Calculated properties

compound & system & method & remark & result \\
\hline
amorphous InGaZnO4 (cooled at 270 K/ps) & Zn atom (bonded to 5 O; 3.85 Å from the defect) at an O vacancy holding one H (charge +1; as H on metal; the missing O was bonded to 2 In and 1 Zn; nearest metals Zn at 1.9 Å, In at 2.1 Å, In at 2.3 Å, Ga at 3.2 Å and Ga at 3.3 Å) & r²SCAN & not checked against measurements; a learned potential made the glass; without the cell's charged background, about 0.2 eV higher per unit of positive charge; with the core hole its sign may differ & initial-state Zn 1s core-level binding energy shift relative to the Zn average in the defect-free film -0.14 eV; ΔEB(Zn 1s, initial state) with respect to the same site in the defect-free cell 0.04 eV \\
N_O in amorphous In-Ga-Zn-O (In:Ga:Zn = 5:1:6) & O site with Ga–O = 1.82 Å, Zn–O = 1.85 Å and In–O = 2.06 Å before defect formation & r²SCAN & a learned potential made the glass; not checked against measurements, and a related check on crystals missed; a single hole may be bound too weakly; one site in one model & Ec − ε(1+/0) 0.35 eV; Ec − ε(0/1−) 0.20 eV; ε(1+/0) − Ev 0.54 eV; ε(0/1−) − Ev 0.69 eV \\
β-silicon nitride & Ir_i, charge -1, atom: Ir with 4 N at 2.15 to 2.78 Å and 4 Si at 2.29 to 2.72 Å, part of the defect & r2SCAN ΔSCF & such values missed their lab check, which had only other elements; the frozen core may make Ir's shifts too large & Ir 4f core-level binding energy shift relative to interstitial Ir in charge state -3 1.05 eV; initial-state component of the Ir 4f XPS chemical shift, referenced to the iridium interstitial in the -3 charge state 1.08 eV; final-state screening term in ΔEB(Ir 4f) relative to Ir_i(q = -3) -0.03 eV \\
a-InGaZnO (In:Ga:Zn = 3:2:1) & Ga atom (neighbours O at 1.83, 1.90, 1.95 and 2.32 Å; nearest metal Zn at 2.48 Å; 1.93 Å from the defect) with the most spin in its sphere at an O vacancy (charge +1; the missing O was bonded to 1 In, 1 Ga and 2 Zn; nearest metals Ga at 1.9 Å, Zn at 2.2 Å, Zn at 2.2 Å, In at 2.4 Å and In at 3.5 Å) & LAK on r2SCAN geometries & a learned potential made the glass; it may ionize in a larger cell; this form is never the stable one in HSE06 & Ns↑ − Ns↓ in the atom's PAW sphere 0.067 electrons; atomic p spin population (PAW sphere) 0.084 electrons; net spin of d character in the atom's projector augmented-wave sphere 0.015 electrons \\
amorphous HfO2 with 6.7×10¹⁴ OH/cm² & reaction O-H* + HfI4 → O-HfI3* + HI at a full inhibitor layer of ethanol (bound by EtOH + OH* → C2H5O* + H2O; 5.9 per nm²), 1.19 nm² surface unit cell, gas-phase pressure of 10 Pa & transition-state theory on r2SCAN+rVV10 & not checked against measurements; a lower path may exist; an unconfirmed saddle; one patch of a glass that a learned potential made; the separated products may be too high; with estimated vibrations & lg(r_net / s⁻¹) per site, competing pathways excluded, T = 150 °C -2.6; lg(r_net / s⁻¹) per site, competing pathways excluded, T = 250 °C -2.5; lg(r_net / s⁻¹) per site, competing pathways excluded, T = 350 °C -2.4 \\
Sn_Rh in RhSi(011) (structure type MnP, Si termination, depth 0.5 Å) & off-site relaxation of Sn, indices for a cell with b < a < c & BEEF-vdW on rescaled rev-vdW-DF2 geometries & the same calculation in rev-vdW-DF2 missed its lab check on pure metals & Sn-for-Rh substitution energy vs. α-Sn(s) and Rh(s) 1.36 eV \\
a shorted capacitor of polar (Pca21) Hf0.5Zr0.5O2 (111) between N-ended MoN(0001) electrodes & 6 cation planes thick, ordered alloy, NiAs-type MoN strained to fit the film, abrupt single-domain model, polarization counted from cubic fluorite & PBEsol with a finer k-mesh on r2SCAN+rVV10 geometries & the same calculation in r2SCAN+rVV10 missed its lab check; the electrode is strained by up to 5.4%; an electrode reconstructed; includes any change in the interface's bonding & electron barrier change ΔΦn upon polarization switching (away from the electrode minus toward it) 0.23 eV \\
α-cristobalite SiO2(101) surface with 4.9 single silanol groups per nm² & Sn atom (in C9H27N3Sn; bonded to 3 N and C, and to O of the surface) of reacted Sn(iPr)(NMe2)3 (turned into C9H27N3Sn (with H2 from the slab, on O)), coverage 0.61 × 10¹⁴ cm⁻² & HSE06 ΔSCF on r2SCAN+rVV10 geometries & not checked against measurements; other products may be lower & core-level Sn 3d5/2 binding-energy shift (relative to Sn bonded to 3 N and C in gaseous Sn(iPr)(NMe2)3) 1.43 eV \\
S on the Ni site at the coincidence interface between NiAl(110) and Ta-terminated TaN(0001) in the WC structure & area per solute 1.51 nm², supercell with 13:20 surface cells, rotation angle 16.1°, in-plane strains in TaN of 1.5% and -0.6% & GGA-PBEsol & not checked against measurements; an idealized interface, with no sites tried inside the TaN & lowest segregation energy, referenced to a substitutional site in bulk NiAl (negative values favour segregation) -2.00 eV \\
aqueous-phase H3O⁺-promoted hydrolysis of the Si–N linkage in a Si(NHSiH3)(OSiH3)(OH)-NHSiH3 cluster representing silicon oxynitride & 1 M etchant, 3 more waters treated explicitly, associative channel & r2SCAN-D4/SMD//B3LYP-D4 & this method missed its lab check; ωB97M-V's Si-N barriers are far below those from measured etch rates & activation free energy at 25 °C (largest rise from the reactants or any earlier minimum) 50.6 kJ/mol; log₁₀(k_TST/s⁻¹) per bond (25 °C, [etchant] = 1 M) 3.9 \\
4H-SiC (P63mc) with N on 1.56% of the Si sites (7.6×10²⁰ cm⁻³) & periodic array of neutral dopants, site beside 4 C (quasi-cubic), at the undoped r2SCAN lattice, site symmetry m, no spin-orbit coupling & TASK on r2SCAN geometries & not checked against measurements; another form is close in energy, and other methods may prefer it & theoretical mean energy of the minority-spin N p level in the gap (above the valence band edge) 2.09 eV; theoretical bottom of the minority-spin N p level in the gap (above the valence band edge) 1.85 eV; theoretical top of the minority-spin N p level in the gap (above the valence band edge) 2.20 eV; filling of the minority-spin N p level in the gap 0.0 %; share on N of the minority-spin N p level in the gap 28 % \\
reaction [Ti(OH)4(H2O)2] + CH4N2O ⇌ [TiO(CH4N2O)(OH)2(H2O)2] + H2O in aqueous solution & ligand, in any protonation state: urea & ωB97M-V/SMD//B3LYP-D4 with no outer waters & not checked against measurements, and ωB97M-V/SMD's mean absolute error on binding constants is 8.1 log units & decadic logarithm of Keq at 25 °C 1.0; standard Gibbs energy of reaction (ΔrG°) at 25 °C -5.7 kJ/mol \\
amorphous Ta2O5 with 4.7×10¹⁴ OH/cm² & reaction O-H* + Ru(PhEt)(Et-chd) → O-Ru(PhEt)(Et-chd·H)* (Ru(PhEt)(Et-chd) = (1-ethyl-1,4-cyclohexadiene)(ethylbenzene)ruthenium), 1.27 nm² supercell & ωB97M-V//r2SCAN+rVV10 & r2SCAN+rVV10 missed its lab check on barriers; a lower path may exist; a structure isn't fully relaxed; one patch of a glass that a learned potential made; the slab has a lower form & reaction barrier from the adsorbed state 0.60 eV; ΔETS (vs. separated reactants) -1.01 eV \\
Cu(111) (clean surface) & ordered monolayer of the phosphonic acid C10H6F17O3P (R-PO(OH)2 → RPO3H* + ½ H2, R = 1H,1H,2H,2H-perfluorodecyl) & BEEF-vdW on rev-vdW-DF2 geometries & not checked against measurements; a small difference, which magnifies errors & reaction energy ΔEr per molecule inserted into the monolayer (from 2.60 to 3.04 molecules/nm², negative if downhill) -3.7 eV; reaction energy ΔEr per molecule inserted into the monolayer (from 3.04 to 3.64 molecules/nm², negative if downhill) -2.4 eV \\
binding of the C2H4NO2⁻ anion to [Co(H2O)6]²⁺ yielding [Co(C2H4NO2)(H2O)4]⁺ + 2 H2O in water & ligand, in any protonation state: acetohydroxamate & r2SCAN-D4/SMD//B3LYP-D4 with 12 explicit outer waters & the same calculation in ωB97M-V/SMD missed its lab check; the method's mean absolute error on like measurements is 1.9 log units & log₁₀ K_bind (25 °C) 8.2 \\
clean (100) surface of TiN & Cl atom (in Cl3Si; bonded to Si, and to Ti of the surface; one of 2 alike) of reacted SiCl4 (split into Cl3Si (on Ti) and Cl (on Ti)), coverage 0.86 × 10¹⁴ cm⁻² & PBEsol ΔSCF on r2SCAN+rVV10 geometries & its lab check passed, but had no case like this; other products may be lower & chlorine 2p3/2 electron binding energy below the Fermi level after calibration against a single experimental peak 199.68 eV \\